DFT results

Calculations on a C atom (in C3H6O2; bonded to 2 O and C, and to C of the surface) of reacted EtCOOH (turned into C4H9O2 (with CH3 from the slab, on Si)) on CH₃-functionalized a-SiO₂ with 4.1 Si-CH₃ sites per nm² (coverage 0.69 per nm²) with HSE06 ΔSCF on r2SCAN+rVV10 geometries (remark: not checked against measurements; one small patch, and a learned potential made the glass; other products may be lower) yield a core-level C 1s binding-energy shift (relative to C bonded to 2 O and C in gaseous EtCOOH) of -2.00 eV.